Simulation summary

sodium iodate (Pnma) was studied in DFT-HSE06, where its calculated minimum direct energy gap equals 5.36 eV. Within Boltzmann equation in PET-MAD, on a structure that the potential relaxed and DFT didn't, alphaII-oxovanadium(V) phosphate (temperature: 300) is found to have a relative coherence contribution to the lattice thermal conductivity at 300 K (BTE, machine-learned potential) of 3.92 %, a relative weight of the four-phonon channel in the scattering of phonons that carry heat, from MLIP-based Boltzmann transport at 300 K of 8.6 %, a MFP below which phonons contribute 50% of κ$_{lat}$ at 300 K (ML potential, BTE) of 27.3 nm, a κ$_{lat}$ (a axis, 300 K, MLIP-BTE) of 10.80 W/m·K, a lattice thermal conductivity κ$_{b}$ at 300 K from BTE calculations with an ML potential of 10.80 W/m·K and a MLIP-based BTE lattice thermal conductivity along c at 300 K of 2.52 W/m·K. Within DFT-r2SCAN, silicon(II) sulfide (Cmc2$_{1}$) is found to have an electronic contribution to the dielectric constant from r2SCAN of 7.28. mercury(II) sulfide (C2/c) (temperature: 600, bands: hse06, carriers: electrons, doping: 19) was studied in AMSET without the carriers' screening of phonons (r2SCAN's bands fitted to HSE06's, with spin-orbit coupling), where its μ$_{n}$ at 600 K from AMSET equals 11 cm2/V·s, its electron drift mobility along the second-best axis at T = 600 K from AMSET equals 8 cm2/V·s, its POP share of the total electron scattering rate at 600 K (pure crystal) equals 98 %, its 1/τ$_{POP}$ (electrons, pure crystal, 600 K) equals 297.0 per ps, its AMSET-calculated mobility at 600 K for an electron concentration of 10¹⁹ cm⁻³ equals 10 cm2/V·s and its AMSET n-type conductivity at 600 K for n = 10¹⁹ cm⁻³ equals 16 S/cm.